First-principles data

compound & space group & theory & D$_{calc}$ [g/cc] & decomposition energy (negative if stable) [meV/atom] \\
\hline
Ni$_2$MnO$_4$ & Cmmm & r2SCAN+U & 5.50 & 23 \\